amorphous Si3N4 with 4.3 NH2 and 4.3 NH per 100 Å² of surface, HfCl4 adsorbed on a full inhibitor layer of butyltrihydroxysilane (bound by Si(nBu)(OH)3 + NH2* → SiC4H11O3* + NH3; 3.4 per nm²), less one molecule per cell,, in-plane cell area 1.16 nm²
functional: r²SCAN+rVV10
remark: one patch of a glass that a learned potential made; the reference layer relaxed to a lower form; the slab has a lower form
closest Cl···H contact, Cl of the molecule to H of an inhibitor: 2.21 Å
closest Hf···O contact, Hf of the molecule to O of an inhibitor: 2.30 Å
shortest distance from the molecule's Hf to the surface's N: 2.36 Å
vertical position of the precursor's Hf atom relative to the topmost non-hydrogen atom of the unperturbed layer, positive above: -3.8 Å
net Bader charge of the adsorbed molecule: -0.10 e

Si(100)-(2×1), with one H on each dimer atom, etch step (*Si)2(*SiH)SiF + HF(g) → (*Si)(*SiH)SiF2 + *SiH (HF breaking the Si-Si back bond), 1.18 nm² cell
functional: transition-state theory on RPBE//r²SCAN+rVV10
remark: r2SCAN+rVV10 missed its lab check on barriers
lg(r/s⁻¹) per free surface site at 25 °C, starting from the gas at a pressure of 1 Torr: -21.3
lg(r/s⁻¹) per free surface site at 250 °C, starting from the gas at a pressure of 1 Torr: -10.9
lg(r/s⁻¹) per free surface site at 600 °C, starting from the gas at a pressure of 1 Torr: -5.2

amorphous hydrogenated silicon carbonitride (a-SiCN:H) containing 39 at.% hydrogen (Si36N22C28H54 model), reaction Si-C + NH3 → Si-NH2 + H-C of one molecule with one Si-C bond, for one representative 1.9 Å Si–C bond, attacked Si coordinated by 1 N and 3 C, leaving C by 1 H and 3 Si, at 104°, 110° and 121° to the breaking bond
functional: r²SCAN+rVV10
remark: the glass is a bond-switching model
calculated gamma-point energy gap of the simulation cell before exposure to the molecule: 3.89 eV
calculated Γ-point band gap of the supercell in the pre-reaction complex: 3.85 eV
calculated supercell bandgap at the Γ point in the transition state: 3.76 eV
calculated Γ-point band gap of the product supercell: 3.66 eV

amorphous phase of In-Ga-Zn-O with 5:1:6 cation stoichiometry, In atom (bonded to 5 O; 2.88 Å from the defect) at interstitial H (charge +1; as a hydroxyl; nearest metals Zn at 2.6 Å, In at 2.7 Å, In at 2.7 Å, In at 2.9 Å and Zn at 2.9 Å)
functional: r²SCAN
remark: such values missed their lab check, which had only other elements; a learned potential made the glass
quadrupole coupling constant C_Q of ¹¹⁵In: -218 MHz
EFG tensor asymmetry: 0.74

gaseous CH3C(CH2)(CH3)NH2
functional: ωB97M-V//ωB97X-D3(BJ)
remark: not checked against measurements
adiabatic electron affinity Eea: 0.27 eV

hydroxylated m-ZrO2(-111) with 4.5 bridging OH/nm², reaction [C2H3O2]* + Ru(tmm)(CO)3 → [C2H3O2]Ru(tmm)(CO)2* + CO (Ru(tmm)(CO)3 = tricarbonyl(trimethylenemethane)ruthenium) at a full inhibitor layer of acetic acid (bound by AcOH + OH* → C2H3O2* + H2O; 4.5 per nm²), less one molecule per cell,, at a gas pressure of 10 Pa, in a 1.33 nm² simulation cell
functional: transition-state theory on HSE06-D3(BJ)//r²SCAN+rVV10
remark: not checked against measurements; an unconfirmed saddle; with estimated vibrations
log10(r_net / s⁻¹) per site at 150 °C, competing reactions neglected: -14.5
log10(r_net / s⁻¹) per site at 250 °C, competing reactions neglected: -11.8
log10(r_net / s⁻¹) per site at 350 °C, competing reactions neglected: -10.0

hydroxylated α-Al2O3(0001), with 5.1 terminal OH and 5.1 bridging OH per nm², reaction O-H* + HfCl4 → O-HfCl3* + HCl (first ligand exchange), A_cell = 1.37 nm²
functional: rev-vdW-DF2//r²SCAN+rVV10
remark: r2SCAN+rVV10 missed its lab check on barriers; a higher saddle may lie on the way; other bonds change too
activation energy from the adsorbed state: 1.45 eV
overall barrier height including desorption, max(Ej − Ei) over all states i and later states j: 1.45 eV

reaction [Sb(OH)4]⁻ + HF ⇌ [SbF(OH)3]⁻ + H2O in aqueous solution
functional: ωB97M-V/SMD//B3LYP-D4 with 12 explicit outer waters
remark: not checked against measurements, and ωB97M-V/SMD's mean absolute error on binding constants is 1.8 log units
decadic logarithm of Keq at 25 °C: 9.6
standard Gibbs free energy of reaction at 25 °C: -54.9 kJ mol⁻¹

adsorbate-free Ru (0001) facet, C atom (in C4H4S; bonded to H and C, and to 3 Ru of the surface) of reacted thiophene (rearranged), adsorbed at a surface density of 0.99 × 10¹⁴ per cm²
functional: r²SCAN ΔSCF on r²SCAN+rVV10 geometries
remark: not checked against measurements; other products may be lower
core-level C 1s binding-energy shift (relative to C bonded to H, C and S in gaseous thiophene, after adding the adsorbate-free surface's work function): -1.55 eV
initial-state part of the C 1s shift (relative to C bonded to H, C and S in gaseous thiophene, after adding the adsorbate-free surface's work function): 1.69 eV
final-state (screening) part of the C 1s shift (relative to C bonded to H, C and S in gaseous thiophene, after adding the adsorbate-free surface's work function): -3.24 eV

SiO2 (space group P3121), α-quartz structure, in compression along [0001], other stresses relaxed
functional: r²SCAN
remark: past the first instability in r2SCAN
compressive load per unit instantaneous area at 14% axial shortening: 14.5 GPa
compressive load per unit instantaneous area at 16% axial shortening: 15.6 GPa
compressive load per unit instantaneous area at 18% axial shortening: 16.1 GPa
compressive load per unit instantaneous area at 19% axial shortening: 16.2 GPa
compressive load per unit instantaneous area at 20% axial shortening: 16.1 GPa
compressive load per unit instantaneous area at 22% axial shortening: 16.1 GPa

vitreous InGaZnO4, reaction Zn-O + HF → Zn-F + H-O of one molecule with one Zn-O bond, lowest of all such bonds tested
functional: r²SCAN+rVV10
remark: this method missed its lab check on reaction energies; a learned potential made the glass; the search is unsure in glasses with a metal; includes a lasting rearrangement of the glass
net reaction energy E_rxn (reference: molecule in vacuum and empty glass matrix, negative values favorable): -1.39 eV

shorted metal-ferroelectric-metal structure of Pca2_1 Hf0.5Zr0.5O2(001) with Mo(110) as top and bottom electrodes, 8 cation planes thick, ordered alloy, bcc Mo strained to fit the film, abrupt single-domain model, polarization counted from cubic fluorite, with La in place of all the outermost cations and 1/2 O removed for each outermost cation at its top interface, polarized away from the top interface, planes counted from the interface that the polarization points away from
functional: r²SCAN+rVV10
remark: not checked against measurements
out-of-plane polar cation–anion displacement in cation layer 2: 0.37 Å
out-of-plane polar cation–anion displacement in cation layer 3: 0.26 Å
out-of-plane polar cation–anion displacement in cation layer 4: 0.26 Å
out-of-plane polar cation–anion displacement in cation layer 5: 0.26 Å
out-of-plane polar cation–anion displacement in cation layer 6: 0.27 Å
out-of-plane polar cation–anion displacement in cation layer 7: 0.26 Å

Al2 cluster adsorbed on the clean (-111) surface of monoclinic HfO2, lowest-lying isomer found, unreacted with the support
functional: HSE06+D3(BJ)//r²SCAN+rVV10
remark: the same calculation in r2SCAN+rVV10 missed its lab check
binding energy per atom relative to free atoms (positive = bound): 2.52 eV

surface reaction CH3CH2CH2C_ads → CH3CH2CHC_ads + H_ads on single-crystal Rh(211)
functional: optB88-vdW//rev-vdW-DF2
remark: not checked against measurements
reaction energy at infinite separation of the adsorbed species: -0.11 eV

adsorbed Mo(NH)I2 on β-phase Mo2N(001) with a mixed Mo–N termination
functional: rev-vdW-DF2
remark: this method missed its lab check; the program warned about an electronic state; some starts fell apart, so it may be short-lived
formation energy relative to Mo(s), HI(g), NH3(g) and H2(g): -3.99 eV

gas-phase electron-impact dissociative ionization Co(NO) + e⁻ → NO⁺ + Co + 2e⁻
functional: PBE0-D3(BJ)//ωB97X-D3(BJ)
remark: not checked against measurements; the double hybrid and the other functionals disagree; a ground state's spin is unsure; lacks the spin-orbit correction
0 K thermochemical threshold energy: 10.88 eV

amorphous phase of In-Ga-Zn-O with 1:1:2 cation stoichiometry, O atom (bonded to 2 In, 1 Ga and 1 Zn; 3.36 Å from the defect) at interstitial H (charge +1; as a hydroxyl; nearest metals Zn at 2.5 Å, Zn at 2.6 Å, In at 2.8 Å, Zn at 2.8 Å and Zn at 2.9 Å)
functional: r²SCAN
remark: not checked against measurements; a learned potential made the glass; without the cell's charged background, about 0.2 eV higher per unit of positive charge; with the core hole its sign may differ
O 1s binding energy shift in the initial-state approximation, relative to the O mean in the pristine film: 0.03 eV
initial-state O 1s core-level binding energy shift relative to the same atom in the defect-free structure: 0.18 eV

Zn(NC4H8)⁺ formation from gas-phase ZnCl(NC4H8) (e⁻ + ZnCl(NC4H8) → Zn(NC4H8)⁺ + Cl + 2e⁻), ligand: pyrrolidino
functional: PBE0-D3(BJ)//ωB97X-D3(BJ)
remark: not checked against measurements
0 K thermochemical threshold energy: 11.40 eV

α-quartz GeO2 (space group P3121), Al on Ge's site, charge -1, atom: Ge with 4 O at 1.71 to 1.77 Å, 3.1 Å from the defect
functional: HSE06 ΔSCF on r²SCAN geometries
remark: such values missed their lab check
EB(Ge 2p) − EB(Ge 2p, perfect crystal): -0.95 eV

amorphous phase of In-Ga-Zn-O with 10:1:1 cation stoichiometry, In atom (bonded to 5 O; 3.29 Å from the defect) at an O vacancy holding two H (charge +2; as one H on metal and a hydroxyl; the missing O was bonded to 3 In and 1 Zn; nearest metals In at 1.9 Å, In at 2.3 Å, Zn at 2.6 Å, In at 2.8 Å and In at 3.4 Å)
functional: HSE06 on r²SCAN geometries
remark: such values missed their lab check, which had only other elements; a learned potential made the glass
quadrupole coupling constant C_Q of ¹¹⁵In: 354 MHz

zincblende BP (space group F-43m, no. 216), Mo at the B position (Mo_B), q = -1, n_def = 1 × 10²⁰ cm⁻³, no scattering by free carriers
functional: PBEsol (partly with r²SCAN force constants) + T-matrix and Boltzmann transport
remark: the same calculation in r2SCAN missed its lab check on dopants that give free carriers; from a small supercell, whose images affect the defect strongly
average phonon-defect scattering rate at 1.5 THz due to the mass difference only: 0.34 ns⁻¹
average phonon-defect scattering rate at 2 THz due to the mass difference only: 1.3 ns⁻¹
average phonon-defect scattering rate at 3 THz due to the mass difference only: 12 ns⁻¹
average phonon-defect scattering rate at 4 THz due to the mass difference only: 120 ns⁻¹
average phonon-defect scattering rate at 6 THz due to the mass difference only: 130 ns⁻¹
average phonon-defect scattering rate at 8 THz due to the mass difference only: 72 ns⁻¹

one Pt atom on free-standing nanoporous graphene with a pore made by removing one carbon hexagon, its 6 rim atoms replaced by N
functional: r²SCAN+rVV10
remark: this method missed its lab check
E_sheet + E_free atom − E_sheet+atom at the most stable site: 4.19 eV
E_f at the lowest-energy site (μ_Pt = bulk Pt): 1.92 eV
energy of the lowest-energy site referenced to the adatom on the pristine sheet: -2.44 eV

gaseous [GeMe2]2
functional: PBE0-D3(BJ)
dipole moment of the molecule, μ: 0.00 D
ε_HOMO: -5.22 eV
calculated ε_LUMO − ε_HOMO: 3.60 eV
ZPVE: 383.8 kJ mol⁻¹
standard molar entropy at 298 K: 449 J/(mol K)
harmonic wavenumber of the most intense infrared absorption: 846 cm⁻¹

bare (111) face of copper, reaction [C2H5S]* + Ru(tmm)(CO)3 → [C2H5S]Ru(tmm)(CO)2* + CO (Ru(tmm)(CO)3 = tricarbonyl(trimethylenemethane)ruthenium) at a full inhibitor layer of ethanethiol (bound by EtSH → C2H5S* + ½ H2; 6.1 per nm²), less one molecule per cell,, in-plane cell area 1.48 nm²
functional: optB88-vdW//r²SCAN+rVV10
remark: not checked against measurements; from a constrained structure, not a true saddle
ETS − E(separated reactants): 1.36 eV
activation barrier from the adsorbed state: 2.05 eV

amorphous In-Ga-Zn oxide (In:Ga:Zn = 1:1:4), O atom (bonded to 1 Ga and 2 Zn; 2.65 Å from the defect) at interstitial H (charge -1; as a hydroxyl; nearest metals Zn at 2.4 Å, Zn at 2.5 Å, Ga at 2.5 Å, Ga at 2.8 Å and In at 3.2 Å)
functional: r²SCAN
remark: not checked against measurements; a learned potential made the glass; it may ionize in a larger cell; metals trap two of the electrons, and in HSE06 such forms are almost never as stable as charge +1; includes a lasting rearrangement of the glass; without the cell's charged background, about 0.2 eV higher per unit of positive charge; with the core hole its sign may differ
O 1s binding energy shift in the initial-state approximation, relative to the O mean in the pristine film: -0.54 eV
initial-state O 1s core-level binding energy shift relative to the same atom in the defect-free structure: -0.19 eV

reaction Ta(N(CH3)2)4N* → Ta(N(CH3)2)4* + N* on N-terminated ε-TaN(10-11)
functional: rev-vdW-DF2
remark: this method puts whole depositions too far uphill
reaction energy at infinite separation of the adsorbed species: 0.51 eV

cubic In2O3, Mg_i migration, path: the lowest for long-range travel, charge +2
functional: HSE06
remark: not checked against measurements
ΔP_min, lowest principal value of the transition-state elastic dipole tensor less the orientational average of the ground-state one (P > 0 for expansion): -1.5 eV
second-largest eigenvalue of the migration dipole tensor P_sad − ⟨Pgs⟩, ground state averaged over its orientations, positive sign for dilation: 9.4 eV
largest eigenvalue of ΔPij = Pij(saddle) − ⟨Pij(ground state)⟩ averaged over orientations (positive for lattice expansion): 12.6 eV

the aqueous cleavage of the Si-O bond of SiF3-OSi(OH)3 (a cluster model of SiO2) by NH3, 3 further explicit waters, etchant at 1 mol/L, associative path
functional: ωB97M-V/SMD//B3LYP-D4
remark: this method missed its lab check; in ωB97M-V/SMD it lies below a neighboring minimum, so is no barrier from that side
ΔG(TS3, 2 H transfers) vs. separated reactants at 25 °C: 8.9 kJ mol⁻¹
ΔG(isolated reactants → H-transfer TS4) at 25 °C: 6.3 kJ mol⁻¹

the gas-phase dissociative electron attachment e⁻ + CrO2H2 → CrO2H + H⁻
functional: ωB97M-V//ωB97X-D3(BJ)
remark: not checked against measurements; unsure, as CCSD(T) disagrees; the double hybrid and the other functionals disagree
0 K thermochemical threshold energy: 1.34 eV

Ru_6 cluster adsorbed on Ta(110), lowest-lying isomer found, unreacted with the support
functional: PBEsol
remark: the same calculation in r2SCAN+rVV10 missed its lab check
−E_form per atom of the adsorbed cluster, relative to isolated adatoms (positive = stable): -0.05 eV
E_(N−1) + E1 − EN (adsorbed clusters and isolated adatom): -0.05 eV
energy per atom above the bulk-metal reference: 0.09 eV
binding energy per atom relative to free atoms (positive = bound): 7.68 eV
reaction energy for dissociation into adsorbed fragments of 4 and 2 atoms: 0.08 eV
reaction energy for dissociation into adsorbed fragments of 3 and 3 atoms: 0.12 eV

the reaction [CH3][N]1[Si]2[N]([CH3])[C]12[CH3]* → cyclo[C(CH3)(NCH3)N(CH3)Si]* on Ir(111)
functional: r²SCAN+rVV10//rev-vdW-DF2
remark: not checked against measurements
reaction energy at infinite separation of the adsorbed species: 0.39 eV

gas-phase ion-pair formation e⁻ + InH3(py) → InH2(py)⁺ + H⁻ + e⁻, py: pyridine
functional: CCSD(T)//ωB97X-D3(BJ)
remark: not checked against measurements
0 K thermochemical threshold energy: 7.63 eV